PET-OMAD-S+D3(BJ) (machine-learned potential) gives Al4Se3S (P3m1) a frequency of the lowest Γ-point optical mode (negative values denote imaginary frequencies) of 20.96 cm-1. PBEsol gives ScAl$_{3}$N$_{4}$ (No. 221) ([110] axis strained uniaxially by +2%) a frequency of the lowest Γ-point optical mode (negative values denote imaginary frequencies) of 232.3 cm-1 and a mean electronic dielectric constant ε$_{∞}$ of 6.691. PBE predicts that NbP (I41md) has a frequency of the lowest Γ-point optical mode (negative values denote imaginary frequencies) of 180.0 cm-1. optB88-vdW gives CdI2-type PtSe$_{2}$ (-1% biaxial strain parallel to (0001)) (remark: doubtful: it relaxed to a cell whose proportions differ from the given one's by over 8%) a frequency of the lowest Γ-point optical mode (negative values denote imaginary frequencies) of 164.6 cm-1. LDA predicts that beta-GaS (No. 194) (+1.5% biaxial strain parallel to (0001)) has a frequency of the lowest Γ-point optical mode (negative values denote imaginary frequencies) of 21.25 cm-1. r2SCAN gives cubic BaRuO$_{3}$ (4 GPa) (remark: doubtful) a frequency of the lowest Γ-point optical mode (negative values denote imaginary frequencies) of 149.9 cm-1. PBE predicts that SrMg$_{2}$N$_{2}$ (No. 164) (-3.6% biaxial strain parallel to (0001)) has a frequency of the lowest Γ-point optical mode (negative values denote imaginary frequencies) of 131.8 cm-1, a mean electronic dielectric constant ε$_{∞}$ of 6.160 and a polarization-averaged long-wavelength refractive index of 2.482. PET-MAD-S 1.6 (machine-learned potential) gives wurtzite CdS a frequency of the lowest Γ-point optical mode (negative values denote imaginary frequencies) of 40.82 cm-1.